Relaxed structures from a DFT study of interstitial H near the interface of pseudomorphic Al0.5Ga0.5N on GaN(0001)

They can include metastable forms and reference structures, such as a clean host or a free molecule. Learned potentials proposed many of the starting structures, and made any amorphous part.

A periodic cell (Al40Ga120HN160, charge +1), relaxed in r2SCAN:
321
Lattice="12.7344 0 0 0 11.0283 0 0 0 25.6158" pbc="T T T"
N 0 1.841 0.724
N 3.181 1.842 0.676
N 6.367 1.842 0.728
N 9.548 1.84 0.68
N 1.591 4.596 0.676
N 4.776 4.599 0.726
N 7.957 4.598 0.683
N 11.144 4.599 0.725
N 3.184 7.356 0.727
N 6.365 7.355 0.683
N 9.552 7.356 0.725
N 12.732 7.353 0.679
N 1.593 10.113 0.724
N 4.772 10.112 0.68
N 7.959 10.113 0.726
N 11.14 10.111 0.679
Ga 4.767 0.919 1.342
Ga 11.136 0.918 1.341
Ga 3.177 3.676 1.343
Ga 9.546 3.675 1.343
Ga 1.585 6.432 1.341
Ga 7.954 6.434 1.344
Ga 6.36 9.192 1.343
Ga 12.727 9.19 1.34
Ga 1.596 0.925 1.352
Ga 7.964 0.925 1.355
Ga 0.005 3.681 1.352
Ga 6.372 3.682 1.355
Ga 4.78 6.44 1.355
Ga 11.147 6.439 1.353
Ga 3.187 9.197 1.354
Ga 9.555 9.196 1.353
N 1.592 0.923 3.302
N 4.771 0.921 3.296
N 7.959 0.923 3.304
N 11.139 0.92 3.296
N 0.001 3.68 3.302
N 3.18 3.677 3.296
N 6.367 3.68 3.304
N 9.547 3.678 3.297
N 1.588 6.434 3.296
N 4.775 6.437 3.304
N 7.955 6.435 3.298
N 11.143 6.437 3.303
N 3.184 9.194 3.304
N 6.363 9.192 3.297
N 9.55 9.194 3.303
N 12.731 9.191 3.295
Ga 3.182 1.841 3.938
Ga 6.364 1.84 3.935
Ga 9.55 1.841 3.938
Ga 12.732 1.84 3.933
Ga 1.591 4.598 3.938
Ga 4.773 4.597 3.935
Ga 7.958 4.598 3.938
Ga 11.14 4.597 3.934
Ga -0.001 7.355 3.937
Ga 3.181 7.354 3.934
Ga 6.366 7.355 3.938
Ga 9.549 7.354 3.934
Ga 1.589 10.111 3.933
Ga 4.774 10.112 3.938
Ga 7.956 10.111 3.934
Ga 11.142 10.112 3.937
N 3.181 1.84 5.892
N 6.364 1.84 5.89
N 9.548 1.84 5.892
N 12.732 1.84 5.889
N 1.59 4.597 5.892
N 4.772 4.597 5.891
N 7.957 4.597 5.892
N 11.14 4.597 5.889
N 3.181 7.354 5.89
N 6.365 7.354 5.892
N 9.548 7.354 5.89
N 12.733 7.354 5.891
N 1.589 10.111 5.889
N 4.773 10.112 5.892
N 7.956 10.111 5.89
N 11.14 10.111 5.891
Ga 1.589 0.921 6.524
Ga 4.773 0.921 6.525
Ga 7.956 0.921 6.524
Ga 11.14 0.921 6.523
Ga 3.181 3.678 6.525
Ga 6.364 3.678 6.525
Ga 9.549 3.678 6.524
Ga 12.731 3.678 6.524
Ga 1.59 6.435 6.524
Ga 4.772 6.435 6.525
Ga 7.957 6.435 6.524
Ga 11.14 6.435 6.523
Ga 3.18 9.192 6.524
Ga 6.365 9.192 6.525
Ga 9.548 9.192 6.523
Ga 12.732 9.192 6.523
N 1.588 0.92 8.483
N 4.772 0.921 8.482
N 7.954 0.921 8.482
N 11.139 0.921 8.479
N 3.181 3.678 8.482
N 6.363 3.678 8.484
N 9.547 3.678 8.48
N 12.731 3.677 8.482
N 1.589 6.434 8.481
N 4.772 6.434 8.484
N 7.955 6.435 8.481
N 11.139 6.435 8.482
N 3.18 9.191 8.483
N 6.364 9.192 8.481
N 9.547 9.192 8.481
N 12.731 9.192 8.479
Ga 3.181 1.84 9.112
Ga 6.362 1.839 9.114
Ga 9.548 1.84 9.109
Ga 12.73 1.839 9.112
Ga 1.589 4.597 9.111
Ga 4.771 4.596 9.115
Ga 7.956 4.597 9.111
Ga 11.138 4.596 9.112
Ga 3.179 7.353 9.114
Ga 6.364 7.354 9.111
Ga 9.546 7.353 9.111
Ga 12.732 7.354 9.109
Ga 1.587 10.11 9.112
Ga 4.773 10.111 9.111
Ga 7.954 10.11 9.112
Ga 11.14 10.111 9.109
N 3.181 1.841 11.071
N 6.36 1.839 11.076
N 9.548 1.84 11.067
N 12.728 1.837 11.073
N 1.591 4.597 11.07
N 4.769 4.595 11.079
N 7.956 4.597 11.069
N 11.136 4.595 11.073
N -0.001 7.354 11.067
N 3.178 7.351 11.076
N 6.365 7.355 11.07
N 9.544 7.352 11.072
N 1.585 10.108 11.073
N 4.773 10.112 11.069
N 7.952 10.11 11.073
N 11.141 10.111 11.066
Ga 1.588 0.919 11.694
Ga 4.769 0.919 11.706
Ga 7.956 0.921 11.694
Ga 11.136 0.918 11.704
Ga 3.177 3.676 11.708
Ga 6.364 3.678 11.697
Ga 9.545 3.675 11.703
Ga 12.731 3.677 11.694
Ga 1.585 6.433 11.706
Ga 4.773 6.435 11.698
Ga 7.954 6.434 11.704
Ga 11.14 6.436 11.693
Ga 3.181 9.192 11.695
Ga 6.361 9.191 11.706
Ga 9.548 9.192 11.694
Ga 12.727 9.189 11.704
N 11.17 6.453 13.65
N 1.617 0.935 13.652
N 4.739 0.902 13.679
N 7.984 0.94 13.652
N 11.105 0.901 13.674
N 0.026 3.694 13.651
N 3.148 3.658 13.686
N 6.394 3.697 13.66
N 9.515 3.659 13.674
N 1.557 6.415 13.678
N 7.926 6.418 13.675
N 4.804 6.452 13.661
N 3.212 9.207 13.653
N 6.332 9.175 13.677
N 9.578 9.21 13.651
N 12.698 9.171 13.674
Al 3.176 1.832 14.249
Al 9.547 1.839 14.249
Al 1.582 4.596 14.249
Al 7.959 4.599 14.247
Al 6.369 7.357 14.248
Al 11.139 10.11 14.25
Ga 6.364 1.838 14.262
Ga 12.728 1.837 14.259
Ga 4.773 4.597 14.262
Ga 11.138 4.598 14.256
Ga 3.179 7.354 14.262
Ga 9.55 7.356 14.261
Al 12.729 7.353 14.25
Ga 1.587 10.106 14.259
Al 4.771 10.109 14.251
Ga 7.958 10.113 14.26
N 9.512 1.82 16.148
N 7.927 4.582 16.148
N 6.338 7.341 16.149
N 12.698 7.329 16.15
N 11.105 10.089 16.149
N 3.138 1.814 16.153
N 0.02 1.851 16.223
N 6.389 1.86 16.233
N 1.55 4.572 16.153
N 4.8 4.614 16.249
N 11.166 4.616 16.217
N 3.21 7.367 16.232
N 9.579 7.373 16.226
N 1.615 10.117 16.222
N 4.736 10.092 16.153
N 7.987 10.134 16.224
Ga 3.168 3.668 16.744
Al 1.576 0.907 16.778
Ga 4.76 0.915 16.787
Al 7.96 0.926 16.786
Ga 11.126 0.91 16.789
Al 6.38 3.682 16.768
Ga 9.546 3.67 16.778
Al 12.72 3.672 16.777
Ga 1.577 6.428 16.787
Al 4.784 6.45 16.767
Ga 7.955 6.435 16.786
Al 11.142 6.435 16.784
Al 3.181 9.192 16.787
Ga 6.361 9.2 16.78
Al 9.552 9.196 16.785
Ga 12.718 9.181 16.788
N 1.58 0.89 18.675
N 7.985 0.956 18.685
N 2.933 3.529 18.713
N 9.537 3.648 18.743
N 6.467 3.698 18.675
N 12.719 3.681 18.674
N 11.172 6.45 18.683
N 4.844 6.526 18.674
N 3.214 9.205 18.687
N 6.344 9.214 18.746
N 9.579 9.215 18.683
N 4.729 0.906 18.754
N 11.096 0.891 18.752
N 1.555 6.408 18.755
N 7.928 6.42 18.759
N 12.687 9.157 18.751
Al 3.118 1.721 19.327
Ga 6.367 1.832 19.338
Al 9.546 1.833 19.326
Ga 12.717 1.828 19.325
H 3.636 3.899 19.348
Al 1.47 4.603 19.329
Al 8.038 4.598 19.325
Ga 11.136 4.601 19.329
Al 12.717 7.349 19.325
Ga 3.174 7.362 19.338
Al 6.411 7.435 19.325
Ga 9.568 7.369 19.329
Ga 1.575 10.081 19.328
Al 4.766 10.108 19.325
Ga 7.977 10.137 19.328
Al 11.132 10.103 19.325
Ga 5.231 4.87 19.443
N 3.141 1.815 21.209
N 9.512 1.821 21.217
N 1.551 4.576 21.21
N 7.926 4.579 21.213
N 6.333 7.34 21.212
N 12.697 7.33 21.216
N 4.737 10.092 21.216
N 11.105 10.089 21.217
N 0.026 1.856 21.285
N 6.394 1.86 21.291
N 4.828 4.631 21.285
N 11.172 4.615 21.289
N 3.213 7.371 21.291
N 9.582 7.374 21.288
N 1.618 10.125 21.288
N 7.99 10.133 21.288
Al 1.583 0.917 21.868
Ga 4.763 0.913 21.867
Al 7.966 0.923 21.867
Ga 11.129 0.912 21.864
Ga 3.157 3.664 21.86
Al 6.399 3.664 21.892
Ga 9.549 3.668 21.872
Al 12.73 3.674 21.869
Ga 1.576 6.432 21.868
Ga 7.956 6.436 21.869
Al 11.146 6.438 21.867
Al 4.777 6.474 21.892
Al 3.183 9.2 21.866
Ga 6.359 9.201 21.87
Al 9.555 9.197 21.866
Ga 12.719 9.184 21.866
N 1.626 0.943 23.755
N 4.739 0.903 23.818
N 7.993 0.944 23.757
N 11.106 0.902 23.818
N 0.036 3.699 23.756
N 3.155 3.662 23.803
N 6.405 3.7 23.765
N 9.515 3.659 23.821
N 1.557 6.415 23.818
N 7.923 6.416 23.819
N 4.812 6.46 23.765
N 11.178 6.456 23.757
N 3.218 9.214 23.756
N 6.332 9.174 23.82
N 9.585 9.214 23.756
N 12.698 9.172 23.82
Ga 0.002 1.842 24.395
Al 3.179 1.838 24.4
Ga 6.372 1.839 24.401
Al 9.547 1.838 24.403
Al 1.587 4.597 24.4
Ga 4.782 4.603 24.401
Al 7.96 4.599 24.409
Ga 11.148 4.602 24.396
Ga 3.183 7.362 24.401
Al 6.368 7.357 24.408
Ga 9.557 7.36 24.395
Al 12.729 7.353 24.402
Ga 1.594 10.114 24.394
Al 4.77 10.11 24.403
Ga 7.965 10.116 24.396
Al 11.138 10.11 24.401

A periodic cell (Al40Ga120HN160, charge +1), relaxed in r2SCAN:
321
Lattice="12.7344 0 0 0 11.0283 0 0 0 25.6158" pbc="T T T"
N -0.001 1.838 0.732
N 3.179 1.837 0.685
N 6.367 1.839 0.731
N 9.546 1.837 0.683
N 1.587 4.593 0.685
N 4.773 4.595 0.73
N 7.953 4.593 0.681
N 11.14 4.596 0.73
N 6.362 7.349 0.682
N 3.183 7.352 0.731
N 9.549 7.352 0.727
N 12.729 7.351 0.686
N 1.591 10.109 0.732
N 4.771 10.106 0.686
N 7.957 10.109 0.728
N 11.138 10.108 0.683
Ga 4.768 0.915 1.345
Ga 11.134 0.915 1.345
Ga 3.175 3.672 1.347
Ga 9.541 3.672 1.344
Ga 1.583 6.43 1.345
Ga 7.95 6.429 1.343
Ga 6.36 9.185 1.344
Ga 12.725 9.187 1.346
Ga 1.594 0.921 1.358
Ga 7.963 0.921 1.356
Ga 0.002 3.679 1.357
Ga 6.37 3.679 1.358
Ga 4.779 6.436 1.358
Ga 11.144 6.436 1.357
Ga 3.187 9.193 1.359
Ga 9.553 9.192 1.355
N 1.592 0.92 3.308
N 4.772 0.918 3.3
N 7.959 0.92 3.307
N 11.139 0.918 3.3
N 0 3.677 3.307
N 3.18 3.675 3.301
N 6.367 3.677 3.308
N 9.546 3.675 3.299
N 1.588 6.432 3.3
N 4.775 6.434 3.308
N 7.955 6.432 3.298
N 11.142 6.434 3.307
N 3.183 9.191 3.309
N 6.364 9.188 3.299
N 9.55 9.191 3.306
N 12.73 9.189 3.3
Ga 3.183 1.838 3.941
Ga 6.365 1.837 3.937
Ga 9.55 1.838 3.94
Ga 12.731 1.837 3.937
Ga 1.59 4.596 3.941
Ga 4.773 4.594 3.938
Ga 7.958 4.596 3.94
Ga 11.139 4.595 3.936
Ga 3.181 7.351 3.938
Ga 6.367 7.352 3.94
Ga 9.548 7.352 3.936
Ga 12.733 7.353 3.94
Ga 1.589 10.109 3.937
Ga 4.775 10.109 3.94
Ga 7.957 10.108 3.936
Ga 11.141 10.11 3.94
N -0.001 1.838 5.893
N 3.183 1.839 5.896
N 6.366 1.838 5.893
N 9.55 1.839 5.894
N 1.591 4.595 5.896
N 4.774 4.595 5.894
N 7.958 4.596 5.895
N 11.141 4.595 5.893
N -0.001 7.353 5.895
N 3.182 7.352 5.894
N 6.367 7.352 5.895
N 9.549 7.352 5.892
N 1.59 10.11 5.894
N 4.775 10.11 5.895
N 7.958 10.109 5.892
N 11.142 10.11 5.894
Ga 1.59 0.919 6.527
Ga 4.775 0.919 6.527
Ga 7.958 0.919 6.525
Ga 11.142 0.919 6.526
Ga 3.183 3.677 6.527
Ga 6.366 3.676 6.526
Ga 9.55 3.676 6.526
Ga 12.733 3.676 6.526
Ga 1.591 6.434 6.527
Ga 4.774 6.433 6.527
Ga 7.959 6.434 6.526
Ga 11.141 6.433 6.525
Ga -0.001 9.191 6.526
Ga 3.182 9.191 6.526
Ga 6.367 9.191 6.526
Ga 9.549 9.19 6.526
N 1.591 0.92 8.486
N 4.775 0.92 8.484
N 7.959 0.919 8.485
N 11.143 0.92 8.483
N 0 3.677 8.486
N 3.184 3.677 8.485
N 6.367 3.677 8.486
N 9.551 3.677 8.482
N 1.591 6.434 8.484
N 4.775 6.434 8.486
N 7.959 6.434 8.482
N 11.142 6.434 8.485
N 0 9.191 8.483
N 3.183 9.191 8.485
N 6.367 9.191 8.482
N 9.55 9.191 8.485
Ga 3.185 1.839 9.113
Ga 6.367 1.838 9.113
Ga 9.552 1.839 9.112
Ga 12.733 1.838 9.114
Ga 1.592 4.597 9.113
Ga 4.775 4.595 9.115
Ga 7.961 4.597 9.111
Ga 11.141 4.596 9.114
Ga 0 7.354 9.111
Ga 3.182 7.353 9.113
Ga 6.369 7.354 9.111
Ga 9.55 7.353 9.115
Ga 1.59 10.109 9.114
Ga 4.777 10.11 9.111
Ga 7.958 10.109 9.114
Ga 11.143 10.111 9.112
N 3.187 1.84 11.074
N 6.367 1.837 11.075
N 9.555 1.841 11.071
N 12.732 1.838 11.076
N 1.595 4.598 11.074
N 4.775 4.595 11.08
N 7.964 4.598 11.07
N 11.141 4.596 11.076
N 0.002 7.355 11.07
N 3.182 7.353 11.075
N 6.372 7.355 11.07
N 9.549 7.352 11.076
N 1.59 10.109 11.076
N 4.779 10.111 11.07
N 7.958 10.109 11.076
N 11.145 10.112 11.071
Ga 1.592 0.92 11.695
Ga 4.777 0.917 11.704
Ga 7.963 0.92 11.697
Ga 11.141 0.919 11.709
Ga 0 3.677 11.696
Ga 3.182 3.676 11.706
Ga 6.374 3.677 11.692
Ga 9.551 3.676 11.707
Ga 1.589 6.436 11.704
Ga 4.778 6.439 11.692
Ga 7.959 6.434 11.707
Ga 11.144 6.436 11.697
Ga 3.186 9.194 11.696
Ga 6.367 9.191 11.707
Ga 9.553 9.192 11.698
Ga 12.732 9.191 11.708
N 1.623 0.938 13.655
N 4.749 0.9 13.676
N 7.994 0.939 13.655
N 11.115 0.904 13.681
N 0.031 3.696 13.655
N 3.156 3.662 13.688
N 6.407 3.694 13.652
N 9.523 3.659 13.679
N 1.561 6.421 13.677
N 7.93 6.417 13.679
N 4.81 6.46 13.652
N 11.175 6.454 13.656
N 3.217 9.211 13.655
N 6.339 9.175 13.679
N 9.584 9.211 13.656
N 12.704 9.175 13.68
Al 3.188 1.829 14.239
Al 1.585 4.604 14.239
Ga 4.793 4.606 14.235
Ga 0.002 1.841 14.266
Ga 6.373 1.837 14.261
Al 9.555 1.84 14.255
Al 7.966 4.598 14.252
Ga 11.143 4.6 14.264
Al -0.001 7.357 14.254
Ga 3.185 7.357 14.261
Al 6.373 7.357 14.252
Ga 9.554 7.356 14.266
Ga 1.593 10.109 14.264
Al 4.779 10.109 14.253
Ga 7.964 10.112 14.265
Al 11.144 10.112 14.255
N 3.159 1.819 16.146
N 1.562 4.584 16.146
N 9.522 1.82 16.155
N 0.037 1.86 16.235
N 6.4 1.855 16.229
N 4.828 4.626 16.216
N 7.931 4.577 16.154
N 11.174 4.617 16.23
N 6.337 7.336 16.154
N 12.701 7.336 16.155
N 3.214 7.372 16.229
N 9.581 7.372 16.23
N 1.624 10.127 16.23
N 4.745 10.091 16.154
N 7.991 10.128 16.229
N 11.111 10.094 16.155
Ga 3.211 3.693 16.647
Al 1.598 0.915 16.783
Ga 4.777 0.91 16.789
Al 7.969 0.92 16.79
Ga 11.137 0.916 16.796
Al 6.385 3.674 16.775
Ga 9.547 3.671 16.791
Al 12.732 3.685 16.784
Ga 1.582 6.44 16.79
Al 4.782 6.449 16.776
Ga 7.955 6.431 16.793
Al 11.145 6.44 16.792
Al 3.19 9.196 16.79
Ga 6.365 9.189 16.791
Al 9.556 9.195 16.792
Ga 12.724 9.19 16.793
H 2.166 3.09 18.378
N 1.638 0.945 18.691
N 7.997 0.938 18.687
N 3.017 3.582 18.711
N 0.042 3.705 18.691
N 6.389 3.686 18.68
N 4.795 6.447 18.68
N 11.174 6.455 18.689
N 3.22 9.213 18.688
N 9.585 9.211 18.688
N 4.765 0.881 18.758
N 11.113 0.905 18.759
N 9.515 3.654 18.755
N 1.55 6.445 18.759
N 7.921 6.409 18.756
N 6.338 9.163 18.755
N 12.697 9.182 18.756
Ga 6.388 1.825 19.338
Al 9.547 1.833 19.331
Ga 12.732 1.839 19.345
Al 7.965 4.592 19.328
Ga 11.135 4.604 19.332
Ga 3.181 7.372 19.339
Al 6.371 7.354 19.328
Ga 9.554 7.359 19.331
Al 12.711 7.371 19.333
Ga 1.592 10.105 19.333
Al 4.782 10.087 19.333
Ga 7.97 10.111 19.332
Al 11.133 10.111 19.331
Al 3.22 1.722 19.389
Al 1.506 4.686 19.389
Ga 4.885 4.658 19.357
N 3.153 1.806 21.244
N 9.513 1.816 21.221
N 1.546 4.586 21.244
N 7.912 4.57 21.216
N 6.322 7.323 21.216
N 12.693 7.334 21.223
N 4.739 10.084 21.222
N 11.103 10.09 21.222
N 0.031 1.858 21.297
N 6.397 1.851 21.293
N 4.786 4.602 21.271
N 11.168 4.612 21.29
N 3.209 7.371 21.293
N 9.575 7.368 21.29
N 1.62 10.127 21.291
N 7.986 10.124 21.291
Al 1.587 0.914 21.882
Ga 4.779 0.9 21.889
Al 7.966 0.917 21.87
Ga 11.128 0.912 21.872
Ga 3.158 3.663 21.877
Al 6.373 3.667 21.872
Ga 9.536 3.667 21.869
Al 12.724 3.677 21.881
Ga 1.573 6.447 21.889
Al 4.77 6.443 21.873
Ga 7.946 6.425 21.867
Al 11.14 6.436 21.869
Al 3.185 9.196 21.873
Ga 6.358 9.179 21.87
Al 9.552 9.191 21.868
Ga 12.718 9.188 21.872
N 1.624 0.938 23.766
N 4.741 0.896 23.832
N 7.992 0.938 23.76
N 11.105 0.899 23.824
N 0.03 3.696 23.766
N 3.145 3.655 23.821
N 6.395 3.696 23.756
N 9.511 3.655 23.821
N 1.553 6.416 23.832
N 4.806 6.448 23.757
N 7.92 6.411 23.819
N 11.175 6.453 23.76
N 3.217 9.21 23.762
N 6.329 9.166 23.822
N 9.583 9.21 23.759
N 12.697 9.17 23.824
Ga 0 1.839 24.403
Al 3.177 1.833 24.41
Ga 6.373 1.839 24.403
Al 9.544 1.835 24.405
Al 1.582 4.593 24.409
Ga 4.776 4.596 24.404
Al 7.951 4.593 24.404
Ga 11.141 4.599 24.4
Al 6.361 7.347 24.404
Ga 3.186 7.356 24.403
Ga 9.552 7.354 24.396
Al 12.724 7.352 24.41
Ga 1.593 10.109 24.403
Al 4.771 10.102 24.41
Ga 7.962 10.11 24.397
Al 11.135 10.107 24.405

A periodic cell (Al40Ga120HN160, charge -1), relaxed in r2SCAN:
321
Lattice="12.7344 0 0 0 11.0283 0 0 0 25.6158" pbc="T T T"
N 3.176 1.837 0.681
N 6.364 1.839 0.726
N 9.544 1.836 0.684
N 12.73 1.839 0.729
N 1.584 4.594 0.682
N 4.771 4.596 0.726
N 7.952 4.594 0.682
N 11.139 4.597 0.73
N 3.179 7.353 0.73
N 6.36 7.351 0.684
N 9.547 7.354 0.729
N 12.726 7.352 0.683
N 1.587 10.11 0.729
N 4.768 10.107 0.682
N 7.956 10.11 0.729
N 11.135 10.108 0.682
Ga 1.592 0.922 1.347
Ga 4.765 0.916 1.333
Ga 7.958 0.922 1.347
Ga 11.132 0.915 1.336
Ga 0 3.679 1.348
Ga 3.173 3.673 1.333
Ga 6.367 3.679 1.345
Ga 9.54 3.673 1.335
Ga 1.58 6.43 1.335
Ga 4.775 6.435 1.347
Ga 7.949 6.43 1.335
Ga 11.142 6.436 1.349
Ga 3.183 9.193 1.347
Ga 6.356 9.187 1.335
Ga 9.55 9.193 1.348
Ga 12.723 9.187 1.336
N 1.588 0.92 3.302
N 4.768 0.918 3.293
N 7.955 0.92 3.302
N 11.135 0.917 3.296
N 3.176 3.675 3.294
N 6.363 3.677 3.301
N 9.543 3.675 3.295
N 12.73 3.677 3.303
N 1.583 6.432 3.295
N 4.771 6.434 3.302
N 7.952 6.432 3.295
N 11.139 6.434 3.303
N 3.179 9.191 3.302
N 6.36 9.189 3.295
N 9.547 9.191 3.303
N 12.726 9.188 3.296
Ga 3.179 1.838 3.933
Ga 6.361 1.837 3.929
Ga 9.546 1.838 3.934
Ga 12.728 1.837 3.931
Ga 1.587 4.595 3.934
Ga 4.769 4.594 3.93
Ga 7.954 4.595 3.933
Ga 11.136 4.594 3.931
Ga 3.177 7.351 3.93
Ga 6.362 7.352 3.933
Ga 9.544 7.351 3.932
Ga 12.729 7.352 3.935
Ga 1.585 10.108 3.93
Ga 4.771 10.11 3.932
Ga 7.953 10.108 3.93
Ga 11.138 10.109 3.935
N 3.177 1.838 5.888
N 6.361 1.837 5.886
N 9.546 1.838 5.889
N 12.728 1.838 5.887
N 1.585 4.595 5.888
N 4.769 4.595 5.886
N 7.954 4.595 5.888
N 11.136 4.595 5.887
N 3.177 7.351 5.886
N 6.362 7.352 5.888
N 9.545 7.351 5.888
N 12.728 7.351 5.89
N 1.585 10.108 5.887
N 4.77 10.109 5.887
N 7.954 10.108 5.887
N 11.137 10.108 5.89
Ga 1.585 0.918 6.524
Ga 4.77 0.919 6.522
Ga 7.953 0.918 6.524
Ga 11.137 0.918 6.525
Ga 3.177 3.676 6.523
Ga 6.361 3.676 6.523
Ga 9.545 3.676 6.525
Ga 12.727 3.676 6.525
Ga 1.586 6.433 6.525
Ga 4.769 6.433 6.524
Ga 7.954 6.433 6.525
Ga 11.136 6.432 6.527
Ga 3.177 9.19 6.522
Ga 6.361 9.19 6.523
Ga 9.545 9.188 6.526
Ga 12.728 9.189 6.526
N 1.583 0.917 8.478
N 4.769 0.918 8.473
N 7.954 0.917 8.478
N 11.136 0.917 8.476
N 3.176 3.677 8.474
N 6.361 3.676 8.477
N 9.545 3.676 8.476
N 12.726 3.676 8.479
N 1.584 6.433 8.476
N 4.769 6.435 8.478
N 7.954 6.433 8.476
N 11.136 6.431 8.483
N 3.176 9.19 8.476
N 6.361 9.19 8.473
N 9.545 9.187 8.48
N 12.727 9.188 8.478
Ga 3.178 1.838 9.112
Ga 6.36 1.837 9.114
Ga 9.547 1.839 9.114
Ga 12.725 1.838 9.117
Ga 1.585 4.596 9.116
Ga 4.768 4.595 9.115
Ga 7.954 4.596 9.116
Ga 11.135 4.593 9.124
Ga 9.543 7.349 9.123
Ga 3.174 7.353 9.118
Ga 6.364 7.354 9.115
Ga 12.729 7.351 9.12
Ga 1.584 10.106 9.117
Ga 4.77 10.108 9.113
Ga 7.952 10.106 9.116
Ga 11.137 10.108 9.118
N 3.177 1.838 11.058
N 6.361 1.834 11.064
N 9.551 1.841 11.063
N 12.722 1.839 11.069
N 1.585 4.597 11.064
N 4.766 4.597 11.065
N 7.956 4.596 11.064
N 11.133 4.591 11.079
N 9.541 7.346 11.078
N 12.729 7.35 11.072
N 3.17 7.354 11.069
N 6.368 7.357 11.064
N 1.581 10.103 11.068
N 4.771 10.108 11.061
N 7.952 10.102 11.068
N 11.138 10.108 11.069
Ga 1.582 0.917 11.694
Ga 4.767 0.917 11.71
Ga 7.96 0.915 11.694
Ga 11.134 0.917 11.718
Ga 3.174 3.675 11.711
Ga 6.361 3.677 11.7
Ga 9.538 3.675 11.725
Ga 12.731 3.677 11.714
Ga 1.585 6.429 11.724
Ga 4.77 6.442 11.696
Ga 7.948 6.428 11.725
Ga 11.137 6.43 11.713
Ga 3.18 9.194 11.71
Ga 6.357 9.192 11.721
Ga 9.545 9.187 11.71
Ga 12.727 9.186 11.72
N 1.603 0.929 13.631
N 8.003 0.927 13.63
N 6.387 3.693 13.637
N 4.801 6.476 13.632
N 4.737 0.904 13.66
N 11.107 0.896 13.679
N 0.028 3.694 13.663
N 3.146 3.658 13.662
N 9.506 3.657 13.688
N 1.558 6.412 13.686
N 7.916 6.409 13.688
N 11.168 6.446 13.662
N 3.211 9.219 13.659
N 6.329 9.182 13.681
N 9.578 9.199 13.658
N 12.697 9.165 13.682
Al 3.165 1.832 14.245
Ga 6.378 1.83 14.254
Al 9.547 1.833 14.266
Ga 12.732 1.836 14.28
Al 1.599 4.587 14.289
Ga 4.769 4.617 14.255
Al 7.931 4.583 14.292
Ga 11.136 4.589 14.289
Ga 9.542 7.343 14.286
Al 12.73 7.344 14.273
Ga 3.182 7.362 14.283
Al 6.358 7.362 14.27
Ga 1.586 10.113 14.28
Al 4.769 10.129 14.287
Ga 7.958 10.111 14.28
Al 11.137 10.103 14.268
N 3.076 1.782 16.101
N 6.476 1.803 16.164
N 9.531 1.813 16.159
N 0.013 1.851 16.237
N 7.873 4.549 16.183
N 1.575 4.561 16.177
N 11.161 4.603 16.244
N 4.794 4.716 16.165
N 12.695 7.321 16.166
N 3.199 7.398 16.238
N 6.333 7.361 16.162
N 9.571 7.352 16.242
N 1.601 10.12 16.237
N 4.736 10.127 16.176
N 8 10.113 16.235
N 11.104 10.08 16.163
Al 1.579 0.917 16.793
Al 7.981 0.908 16.79
Ga 11.131 0.911 16.807
Ga 4.768 1.039 16.838
Ga 3.277 3.619 16.839
Al 6.227 3.6 16.847
Al 0.013 3.678 16.803
Ga 9.507 3.669 16.806
Ga 1.591 6.411 16.805
Ga 7.924 6.404 16.806
Al 11.14 6.424 16.805
Al 4.773 6.47 16.79
Al 3.189 9.22 16.804
Ga 6.345 9.213 16.806
Al 9.551 9.177 16.803
Ga 12.721 9.173 16.807
H 4.786 2.768 17.426
N 1.623 0.941 18.697
N 7.99 0.938 18.695
N 0.023 3.696 18.703
N 4.804 6.455 18.695
N 11.172 6.453 18.701
N 3.21 9.206 18.704
N 9.583 9.21 18.7
N 4.738 0.861 18.823
N 11.106 0.899 18.771
N 3.111 3.679 18.823
N 6.431 3.717 18.758
N 9.518 3.656 18.773
N 1.548 6.42 18.772
N 7.927 6.418 18.773
N 6.334 9.166 18.773
N 12.695 9.173 18.77
Ga 0.005 1.843 19.333
Al 3.182 1.841 19.341
Ga 6.36 1.846 19.34
Al 9.539 1.836 19.333
Al 1.568 4.602 19.346
Ga 4.776 4.591 19.34
Al 7.965 4.601 19.348
Ga 11.143 4.596 19.333
Al 6.359 7.345 19.332
Ga 3.184 7.352 19.331
Ga 9.552 7.358 19.333
Al 12.723 7.352 19.334
Ga 1.597 10.116 19.333
Al 4.767 10.09 19.346
Ga 7.959 10.116 19.332
Al 11.133 10.108 19.334
N 3.14 1.816 21.241
N 9.51 1.817 21.231
N 1.539 4.581 21.245
N 7.93 4.58 21.246
N 6.328 7.329 21.232
N 12.691 7.334 21.231
N 4.735 10.075 21.246
N 11.102 10.09 21.23
N 0.025 1.857 21.302
N 6.396 1.854 21.312
N 4.801 4.616 21.312
N 11.168 4.614 21.303
N 3.207 7.368 21.302
N 9.578 7.373 21.302
N 1.617 10.127 21.302
N 7.986 10.127 21.301
Al 1.59 0.922 21.868
Ga 4.762 0.909 21.859
Al 7.958 0.921 21.867
Ga 11.128 0.915 21.862
Ga 3.166 3.674 21.859
Al 6.369 3.68 21.862
Ga 9.54 3.671 21.868
Al 12.73 3.679 21.87
Ga 1.575 6.431 21.867
Al 4.774 6.435 21.867
Ga 7.947 6.431 21.868
Al 11.141 6.436 21.865
Al 3.18 9.188 21.869
Ga 6.355 9.181 21.866
Al 9.55 9.194 21.865
Ga 12.72 9.187 21.863
N 1.62 0.939 23.766
N 4.735 0.898 23.827
N 7.992 0.939 23.766
N 11.103 0.898 23.827
N 0.028 3.696 23.768
N 3.142 3.657 23.827
N 6.399 3.698 23.764
N 9.513 3.655 23.831
N 1.551 6.415 23.831
N 7.92 6.415 23.831
N 4.806 6.456 23.767
N 11.173 6.454 23.764
N 3.212 9.21 23.767
N 6.33 9.169 23.83
N 9.582 9.211 23.764
N 12.693 9.17 23.827
Al 3.176 1.837 24.394
Ga 6.366 1.841 24.385
Al 9.543 1.836 24.399
Ga 12.733 1.84 24.39
Al 1.583 4.593 24.396
Ga 4.774 4.597 24.385
Al 7.951 4.593 24.396
Ga 11.142 4.598 24.391
Ga 3.183 7.354 24.391
Al 6.359 7.351 24.4
Ga 9.551 7.356 24.39
Al 12.726 7.351 24.399
Ga 1.59 10.112 24.39
Al 4.767 10.107 24.395
Ga 7.959 10.112 24.39
Al 11.134 10.108 24.397
